compound & space group & functional & remark & enthalpy of mixing ΔH$_{mix}$ from the P4/mmm end members Ca$_{3}$BN$_{3}$ and Zn$_{3}$BN$_{3}$ [meV atom⁻¹] \\
\hline
tetragonal CaZn$_{5}$B$_{2}$N$_{6}$ & I4/mmm & MACE-MPA-0 (machine-learned potential) & doubtful: the cell and its end members may not have kept one structure & 61.44 \\